DFT results

InAlO<sub>3</sub> (indium aluminum oxide) (Imma, orthorhombic)
functional: r2SCAN+rVV10
average volume per atom: 9.9 Å^3/atom

YScPt2Ga10 (Pmmm)
functional: PET-OMat-S (machine-learned potential)
average volume per atom: 18.5 Å^3/atom

PbZn<sub>4</sub>Se<sub>5</sub> (lead zinc selenide) (R3m, rhombohedral)
functional: PBE
electron band mass: 0.92 m_e

MoS<sub>2</sub> (molybdenum sulfide), 2D sheet
functional: PBE
conduction band minimum below the vacuum level: 4.22 eV

Ta2W3VC6 (Cm), -1% biaxial strain in the (010) plane
functional: r2SCAN
calculated VBM–CBM gap: 0.00 eV

Sr2PbRuO6 (I4/m)
functional: MACE-MPA-0 (machine-learned potential)
remark: without LO-TO splitting
highest-frequency Γ mode without LO–TO splitting: 470 cm⁻¹

SeS<sub>2</sub> (C2, monoclinic), at 1 GPa
functional: revPBE+D3(BJ)
remark: doubtful
electron band mass: 0.29 m_e

ZrSiC2 (P63mc)
functional: optB88-vdW
electron band mass: 0.50 m_e

Ca<sub>5</sub>Cl<sub>2</sub>Br<sub>8</sub> (P4/n, tetragonal)
functional: PET-MAD-S 1.6 (machine-learned potential)
remark: without LO-TO splitting
highest-frequency Γ mode without LO–TO splitting: 230 cm⁻¹

GeSiO<sub>4</sub> (P321, trigonal), P321 order with 62% unlike pairs
functional: HSE06@PBE
calculated VBM–CBM gap: 5.83 eV

W<sub>4</sub>SSe<sub>7</sub> (Pm, monoclinic), +3.6% shear strain between [010] and [001]
functional: HSE06@PBE
calculated smallest direct gap: 1.551 eV

CaZnO<sub>2</sub> (calcium zinc oxide) (P-6m2, hexagonal)
functional: PBE
frequency of the lowest Γ-point optical mode (negative values denote imaginary frequencies): -142.1 cm⁻¹

O3Br, sheet
functional: HSE06@PBE
conduction band minimum below the vacuum level: 6.83 eV

M-type YTaO<sub>4</sub>
functional: PBE
energy relative to the P-4m2 phase: -224.4 meV/atom

Mg<sub>2</sub>CdZnO<sub>4</sub> (magnesium cadmium zinc oxide) (Imm2, orthorhombic)
functional: MACE-MPA-0 (machine-learned potential)
Voigt–Reuss–Hill shear modulus: 68.05 GPa
isotropic Young's modulus in the Voigt–Reuss–Hill (VRH) scheme: 176.3 GPa
maximum phonon frequency at Γ (simulation cell): 538.6 cm⁻¹
energy measured from that of the P4mm ordering with an unlike-pair fraction of 29%: 0.490 meV/atom

PdSeS (Pca21), -3% uniaxial strain along [010]
functional: rev-vdW-DF2
total energy per atom referenced to zero strain: 0.835 meV/atom
longitudinal stress in uniaxial tension (+) or compression (−): -0.387 GPa

VTaSe<sub>4</sub> (vanadium tantalum selenide) (P-6m2, hexagonal)
functional: r2SCAN
average DOS within approximately ±0.2 eV of the Fermi level: 0.466 states/eV per atom
spin polarization P close to the Fermi level: 12.36 %
largest atomic spin magnetic moment: 1.139 μ_B

Co<sub>2</sub>Ni<sub>6</sub>Si<sub>3</sub>Ge (P3m1, trigonal), at 5 GPa
functional: PBEsol
average volume per atom: 10.5 Å^3/atom

intermetallic Ir<sub>2</sub>CoAl<sub>3</sub> (C2/m, monoclinic), -2.4% uniaxial strain along [010]
functional: SevenNet-0 (machine-learned potential)
total energy per atom referenced to zero strain: 1.893 meV/atom
longitudinal stress in uniaxial tension (+) or compression (−): -2.061 GPa

Al<sub>3</sub>PAs<sub>2</sub> (I-4m2, tetragonal)
functional: r2SCAN+rVV10
C33: 124.5 GPa
C44: 60.68 GPa
Poisson's ratio (Hill): 0.262
empirically predicted hardness H<sub>V</sub>: 7.065 GPa
longitudinal sound velocity v<sub>l</sub> (polycrystalline): 6.627 km s⁻¹
shear sound speed (polycrystalline): 3.762 km s⁻¹

ScTaFe2 (Fm-3m)
functional: PBEsol
average volume per atom: 13.9 Å^3/atom

Y<sub>2</sub>InGaSe<sub>6</sub> (yttrium indium gallium selenide) (P-6m2, hexagonal), at 2 GPa
functional: PET-OMat-S (machine-learned potential)
average volume per atom: 27.2 Å^3/atom

CoPd<sub>3</sub>Si<sub>4</sub> (cobalt palladium silicide) (Pm, monoclinic)
functional: PBE
⟨d<sub>NN</sub>⟩ (Pd site, 10-fold coordination): 2.658 Å

LiFeP (lithium iron phosphide) (P4/nmm, tetragonal)
functional: PBEsol
average volume per atom: 12.9 Å^3/atom

CsRbPb<sub>2</sub>Cl<sub>6</sub> (cesium rubidium lead chloride) (P4/mmm, tetragonal)
functional: PBE
average volume per atom: 37.9 Å^3/atom

B2 VRu (Pm-3m)
functional: LDA
average DOS within approximately ±0.2 eV of the Fermi level: 1.477 states/eV per atom
average Fermi velocity: 3.204 10⁵ m/s
largest atomic spin magnetic moment: 0.000 μ_B

CuCrAsI (R3m)
functional: PET-OMat-S (machine-learned potential)
K<sub>0</sub>: 51 GPa

AuGaSSe (P-6m2, hexagonal)
functional: PBE+D3(BJ)
D<sub>calc</sub>: 6.466 g/cc
average distance from each atom to its closest neighbor: 2.433 Å
length of lattice vector a: 3.875 Å
unit-cell parameter c: 14.92 Å
⟨d<sub>NN</sub>⟩ (Au site, 4-fold coordination): 2.523 Å

HfZrO<sub>4</sub> (hafnium zirconium oxide) (I4<sub>1</sub>/a, tetragonal)
functional: SevenNet-l3i5+D3(BJ) (machine-learned potential)
K<sub>0</sub>: 178 GPa

GeSi<sub>2</sub>O<sub>6</sub> (C222, orthorhombic), +2.25% biaxial strain in the (001) plane, other dimensions held
functional: HSE06@PBE
calculated smallest direct gap: 6.186 eV

wurtzite CdTe, -0.8% biaxial strain in the (0001) plane
functional: PBEsol
frequency of the lowest Γ-point optical mode (negative values denote imaginary frequencies): 27.07 cm⁻¹

Mn<sub>4</sub>C<sub>2</sub>AsCl (P-6m2, hexagonal)
functional: PBEsol
ΔH<sub>f</sub>: -0.13 eV per atom